Within LAK, Al1 As3 Ga2 In3 Sb3 [P31m] (remark: doubtful: the gap is so narrow that the bands may be inverted) is found to have a direction-averaged hole mass mh (harmonic mean) of 0.072 m₀.
Within rev-vdW-DF2, Cr2 Ga2 S5 Se1 [Cm] is found to have a direction-averaged hole mass mh (harmonic mean) of 1.788 m₀, a maximum local spin moment of 2.875 Bohr magnetons and a mixing enthalpy with respect to Cmc21 CrGaSe3 and Cmc21 CrGaS3 of 4.638 meV/atom.
A two-dimensional crystal of Se2 Zr1 [R-3m] (thickness of 3 layers) was studied in vdW-DF-cx, where its direction-averaged hole mass mh (harmonic mean) equals 0.172 m₀.
I5 In4 Tl1 [Immm] was studied in PBEsol (remark: doubtful), where its direction-averaged hole mass mh (harmonic mean) equals 0.217 m₀.
Within LDA, Ca4GeTe5 [I4] is found to have a direction-averaged hole mass mh (harmonic mean) of 0.682 m₀.
Within TASK, a two-dimensional crystal of Bi2 Po1 Se2 [R3m] (1-layer-thick film) is found to have a direction-averaged hole mass mh (harmonic mean) of 0.489 m₀.
Within HSE06+D3, Mg1 P1 Se3 [R-3] (remark: doubtful: differences from other cells or methods may come from unequal k-meshes, smearings or other settings) is found to have a direction-averaged hole mass mh (harmonic mean) of 0.808 m₀.
SrO4Cl2 [Ccce] was studied in PBEsol+D3 (remark: doubtful), where its direction-averaged hole mass mh (harmonic mean) equals 2.469 m₀.
Bi1 O1 S2 Sb1 [Cmc21] was studied in r2SCAN, where its direction-averaged hole mass mh (harmonic mean) equals 0.554 m₀, its 50th-percentile optical transition energy equals 4.101 eV and its mixing enthalpy with respect to Cmc21 Bi2OS2 and Cmc21 Sb2OS2 equals 11.20 meV/atom.
Within r2SCAN+rVV10, Mg2Cd3Se2Te3 [Imm2] is found to have a direction-averaged hole mass mh (harmonic mean) of 0.359 m₀.
Ge3 O8 Zr1 [P2] was studied in HISS (remark: doubtful), where its direction-averaged hole mass mh (harmonic mean) equals 1.961 m₀.
Within r2SCAN, As3 Mg1 Sb1 Sr4 Zn1 [Cm] is found to have a direction-averaged hole mass mh (harmonic mean) of 0.371 m₀ and a mixing enthalpy with respect to Cm Sr4MgZnSb4 and Cm Sr4MgZnAs4 of 8.736 meV/atom.
As1 Ca2 Mg1 Sb1 [Cmc21] was studied in r2SCAN, where its direction-averaged hole mass mh (harmonic mean) equals 0.701 m₀.
Within r2SCAN+SOC, Br2 Ca1 Cl1 In1 [Cmcm] is found to have a direction-averaged hole mass mh (harmonic mean) of 1.397 m₀.
Within GLLB-SC, Hf2SSe3 [P21/m] is found to have a direction-averaged hole mass mh (harmonic mean) of 0.317 m₀.
Ca4 Po3 Te1 [Pm-3m] was studied in GAM, where its direction-averaged hole mass mh (harmonic mean) equals 0.253 m₀, its Hill-averaged shear modulus GH equals 18.02 GPa, its E_VRH equals 44.76 GPa, its max. Γ phonon freq. (computed cell) equals 129.4 cm⁻¹, its mixing enthalpy with respect to Fm-3m CaPo and Fm-3m CaTe equals 6.371 meV/atom and its Poisson's ratio (Hill) equals 0.242.
Within PBEsol, Ga1 In1 Se2 Te2 Zn1 [C2] is found to have a direction-averaged hole mass mh (harmonic mean) of 0.194 m₀.
Bi1 S6 Sb2 Sc1 [Cm] was studied in r2SCAN, where its direction-averaged hole mass mh (harmonic mean) equals 0.417 m₀.
Hf2 O6 Pb1 Sr1 [Cm] was studied in r2SCAN, where its direction-averaged hole mass mh (harmonic mean) equals 1.685 m₀ and its mixing enthalpy with respect to Ima2 PbHfO3 and Ima2 SrHfO3 equals 6.249 meV/atom.
Al1 Ga2 In1 P2 Sb2 [P1] was studied in HLE16, where its direction-averaged hole mass mh (harmonic mean) equals 0.186 m₀.
Br1 Ca4 I1 N2 [R-3m] was studied in PBEsol, where its direction-averaged hole mass mh (harmonic mean) equals 0.587 m₀, its Hill-averaged shear modulus GH equals 37.70 GPa, its E_VRH equals 93.02 GPa, its elastic modulus C11 equals 123.4 GPa and its elastic modulus C12 equals 36.72 GPa.
Br1 I1 [Cmcm] was studied in rev-vdW-DF2 (remark: doubtful: it relaxed to a cell whose proportions differ from the given one's by over 8%), where its direction-averaged hole mass mh (harmonic mean) equals 0.485 m₀, its Hill-averaged shear modulus GH equals 6.10 GPa, its E_VRH equals 15.62 GPa and its Poisson's ratio (Hill) equals 0.280.
Within LDA, Cs1 K1 S1 [P4/nmm] is found to have a direction-averaged hole mass mh (harmonic mean) of 1.772 m₀.
Al4 As3 In1 P2 [Imm2] was studied in PBEsol+D3(BJ), where its direction-averaged hole mass mh (harmonic mean) equals 0.263 m₀.